PBEsol predicts that ordered Ga0.5In0.5N (P4/mmm, #123) (remark: doubtful) has an average DOS within approximately ±0.2 eV of the Fermi level of 0.123 states/eV per atom.

PBE predicts that RbC8 (P6/mmm) (+2% biaxial strain in the (0001) plane) has an average DOS within approximately ±0.2 eV of the Fermi level of 0.246 states/eV per atom and an average in-plane stress (σ_xx + σ_yy)/2 (tensile > 0) of 11.46 GPa.